Simulation summary

| Formula | Space group | Theory | Result |
|---|---|---|---|
| tetragonal ScNiAl5 | P4/mmm | r²SCAN | Bader volume averaged over Sc sites 11.3 Å^3; Bader volume averaged over Ni sites 28.9 Å^3; Bader volume averaged over Al sites 14.4 Å^3 |
| monoclinic CaMoF5 | P21/c | r2SCAN+U | Bader volume averaged over Ca sites 12.0 Å^3; Bader volume averaged over Mo sites 13.2 Å^3; Bader volume averaged over F sites 16.4 Å^3 |
| monoclinic OsAsSe | P21/c | r²SCAN | Bader volume averaged over Os sites 17.0 Å^3; Bader volume averaged over As sites 17.6 Å^3; Bader volume averaged over Se sites 18.9 Å^3 |
| triclinic C6H18N8O6S2 | P-1 | r2SCAN+rVV10 | Bader volume averaged over C sites 5.2 Å^3; Bader volume averaged over H sites 2.4 Å^3; Bader volume averaged over O sites 16.8 Å^3; Bader volume averaged over N sites 14.8 Å^3; Bader volume averaged over S sites 29.9 Å^3 |
| triclinic Ni7Al12 | P-1 | r²SCAN | Bader volume averaged over Ni sites 21.7 Å^3; Bader volume averaged over Al sites 8.0 Å^3 |
| Ca3Ge5 | P-62m | r²SCAN | Bader volume averaged over Ca sites 14.7 Å^3; Bader volume averaged over Ge sites 28.8 Å^3 |
| LaAcInN3 | P21/m | r²SCAN | Bader volume averaged over La sites 19.3 Å^3; Bader volume averaged over In sites 15.5 Å^3; Bader volume averaged over Ac sites 22.0 Å^3; Bader volume averaged over N sites 15.6 Å^3 |
| ZrCu7Al5 | Imm2 | r²SCAN | Bader volume averaged over Zr sites 15.3 Å^3; Bader volume averaged over Cu sites 15.3 Å^3; Bader volume averaged over Al sites 10.8 Å^3 |
| La2YPd4Ge3 | P-4m2 | r²SCAN | Bader volume averaged over La sites 22.5 Å^3; Bader volume averaged over Y sites 15.7 Å^3; Bader volume averaged over Pd sites 21.9 Å^3; Bader volume averaged over Ge sites 20.2 Å^3 |
| Sc2ReSi2 | P4/mbm | r²SCAN | Bader volume averaged over Sc sites 10.4 Å^3; Bader volume averaged over Re sites 24.2 Å^3; Bader volume averaged over Si sites 18.9 Å^3 |
| trigonal Cs3Ca2PuCl9 | P-3m1 | r2SCAN+U | Bader volume averaged over Cs sites 41.3 Å^3; Bader volume averaged over Ca sites 12.8 Å^3; Bader volume averaged over Pu sites 23.3 Å^3; Bader volume averaged over Cl sites 35.7 Å^3 |
| triclinic Li6MnFe3(PO4)6 | P1 | r2SCAN+U | Bader volume averaged over Li sites 3.4 Å^3; Bader volume averaged over Mn sites 8.0 Å^3; Bader volume averaged over Fe sites 7.6 Å^3; Bader volume averaged over P sites 2.8 Å^3; Bader volume averaged over O sites 15.6 Å^3 |
| triclinic Mg(CH2N5)2·4H2O | P-1 | r2SCAN+rVV10 | Bader volume averaged over Mg sites 4.7 Å^3; Bader volume averaged over C sites 5.0 Å^3; Bader volume averaged over O sites 18.0 Å^3; Bader volume averaged over N sites 13.2 Å^3; Bader volume averaged over H sites 2.2 Å^3 |
| monoclinic Nb2PdSe5 | C2/m | r²SCAN | Bader volume averaged over Pd sites 18.5 Å^3; Bader volume averaged over Nb sites 13.6 Å^3; Bader volume averaged over Se sites 25.7 Å^3 |
| monoclinic CsYHgI6 | C2 | r2SCAN+rVV10 | Bader volume averaged over Cs sites 42.1 Å^3; Bader volume averaged over Y sites 16.2 Å^3; Bader volume averaged over Hg sites 25.3 Å^3; Bader volume averaged over I sites 53.8 Å^3 |
| orthorhombic Y2Cu5Ga5 | Pmmm | r²SCAN | Bader volume averaged over Y sites 16.2 Å^3; Bader volume averaged over Cu sites 15.6 Å^3; Bader volume averaged over Ga sites 16.3 Å^3 |
| hexagonal ScAu2Zn3 | P6/mmm | r²SCAN | Bader volume averaged over Sc sites 12.7 Å^3; Bader volume averaged over Au sites 21.9 Å^3; Bader volume averaged over Zn sites 15.0 Å^3 |
| orthorhombic copper indium telluride | Pmn21 | r2SCAN+rVV10 | Bader volume averaged over Cu sites 17.2 Å^3; Bader volume averaged over In sites 25.1 Å^3; Bader volume averaged over Te sites 38.7 Å^3 |
| monoclinic La8RuIrPd2 | P2/m | r²SCAN | Bader volume averaged over La sites 29.8 Å^3; Bader volume averaged over Ru sites 35.3 Å^3; Bader volume averaged over Ir sites 38.2 Å^3; Bader volume averaged over Pd sites 38.9 Å^3 |
| monoclinic AgSnTe3 | C2/m | r2SCAN+rVV10 | Bader volume averaged over Ag sites 21.3 Å^3; Bader volume averaged over Sn sites 25.7 Å^3; Bader volume averaged over Te sites 37.1 Å^3 |
| tetragonal La2ScIr4Ga3 | P-4m2 | r²SCAN | Bader volume averaged over La sites 21.0 Å^3; Bader volume averaged over Sc sites 11.0 Å^3; Bader volume averaged over Ir sites 24.9 Å^3; Bader volume averaged over Ga sites 14.3 Å^3 |
| ErNiAl | P-62m | r²SCAN | Bader volume averaged over Er sites 15.8 Å^3; Bader volume averaged over Ni sites 22.7 Å^3; Bader volume averaged over Al sites 13.8 Å^3 |
| rhombohedral Rb4CeY3Te8 | R-3m | r2SCAN+rVV10 | Bader volume averaged over Rb sites 29.8 Å^3; Bader volume averaged over Ce sites 22.7 Å^3; Bader volume averaged over Y sites 16.8 Å^3; Bader volume averaged over Te sites 51.1 Å^3 |
| YbNiGa | Pnma | r²SCAN | Bader volume averaged over Yb sites 15.8 Å^3; Bader volume averaged over Ni sites 17.9 Å^3; Bader volume averaged over Ga sites 18.4 Å^3 |
| triclinic ScIn2F6 | P-1 | r²SCAN | Bader volume averaged over Sc sites 8.0 Å^3; Bader volume averaged over In sites 22.1 Å^3; Bader volume averaged over F sites 14.6 Å^3 |
| orthorhombic BaSrMgAsP | Cmc21 | r2SCAN+rVV10 | Bader volume averaged over Ba sites 28.9 Å^3; Bader volume averaged over Sr sites 21.6 Å^3; Bader volume averaged over Mg sites 7.4 Å^3; Bader volume averaged over As sites 42.0 Å^3; Bader volume averaged over P sites 46.5 Å^3 |
| Sr3Cu4Au2 | C2/m | r²SCAN | Bader volume averaged over Sr sites 19.4 Å^3; Bader volume averaged over Cu sites 21.9 Å^3; Bader volume averaged over Au sites 31.4 Å^3 |
| monoclinic SrReO4Cl | C2/m | r²SCAN | Bader volume averaged over Sr sites 17.5 Å^3; Bader volume averaged over Re sites 11.8 Å^3; Bader volume averaged over O sites 18.2 Å^3; Bader volume averaged over Cl sites 36.0 Å^3 |
| monoclinic CsB3O3F2(OH)2 | P21/c | r²SCAN | Bader volume averaged over Cs sites 36.3 Å^3; Bader volume averaged over H sites 1.9 Å^3; Bader volume averaged over B sites 1.4 Å^3; Bader volume averaged over O sites 17.6 Å^3; Bader volume averaged over F sites 16.0 Å^3 |
| orthorhombic Cu3Ag | Cmmm | r²SCAN | Bader volume averaged over Cu sites 12.1 Å^3; Bader volume averaged over Ag sites 15.6 Å^3 |
| tetragonal HfGeSe | P4/nmm | r²SCAN | Bader volume averaged over Hf sites 13.6 Å^3; Bader volume averaged over Ge sites 18.9 Å^3; Bader volume averaged over Se sites 24.0 Å^3 |
| Rh3In3Sn | R-3m | r²SCAN | Bader volume averaged over Rh sites 19.1 Å^3; Bader volume averaged over In sites 17.6 Å^3; Bader volume averaged over Sn sites 19.4 Å^3 |